Calculated properties

We ran LAK on r²SCAN geometries on an O atom (bonded to 2 In and 2 Zn; 3.61 Å from the defect) at an O vacancy (charge +2; the missing O was bonded to 4 Zn; nearest metals Zn at 2.0 Å, Zn at 2.4 Å, Zn at 2.8 Å, Zn at 2.8 Å and Zn at 3.1 Å) in non-crystalline In-Zn oxide of metal composition In:Zn = 1:2 (remark: such values missed their lab check; a learned potential made the glass; includes a lasting rearrangement of the glass) and found that its ¹⁷O QCC (C_Q) is 3.13 MHz.
We ran HSE06 on r²SCAN geometries on an O atom (bonded to 2 In and 1 Zn; to 3 In and 1 Zn without the defect; 3.21 Å from the defect) at an O vacancy with one H 2.8 Å away (charge -1; as H on metal; the missing O was bonded to 2 In and 1 Zn; the metals nearest to the vacant site are In at 1.8 Å, Zn at 1.9 Å, In at 2.5 Å, Zn at 2.7 Å and In at 3.6 Å) in non-crystalline In-Zn oxide of metal composition In:Zn = 5:1 (remark: such values missed their lab check; a learned potential made the glass; it may ionize in a larger cell; metals trap two of the electrons, and in HSE06 such forms are almost never as stable as charge +1) and found that its ¹⁷O QCC (C_Q) is 3.82 MHz.
We ran DFT-r2SCAN on an O atom (bonded to 1 In, 1 Ga and 1 Zn; 3.55 Å from the defect) at interstitial H (charge -1; as H on metal; nearest metals Zn at 1.7 Å, Zn at 2.0 Å, In at 2.4 Å, In at 2.8 Å and Ga at 3.6 Å) in non-crystalline In–Ga–Zn oxide with [In]:[Ga]:[Zn] = 2:3:1 (remark: such values missed their lab check; a learned potential made the glass; usually not the lowest form at this charge; includes a lasting rearrangement of the glass) and found that its ¹⁷O QCC (C_Q) is 4.56 MHz and its EFG asymmetry parameter η is 0.84.
We ran DFT-r2SCAN on an O atom (bonded to 2 In and 1 Ga; 3.17 Å from the defect) at interstitial H (charge -1; as a hydroxyl; nearest metals Ga at 2.5 Å, Ga at 2.5 Å, In at 2.6 Å, In at 2.7 Å and In at 2.8 Å) in non-crystalline In–Ga–Zn oxide with [In]:[Ga]:[Zn] = 4:1:1 (remark: such values missed their lab check; a learned potential made the glass; the structure isn't a minimum in HSE06; metals trap two of the electrons, and in HSE06 such forms are almost never as stable as charge +1) and found that its ¹⁷O QCC (C_Q) is 5.23 MHz and its EFG asymmetry parameter η is 0.60.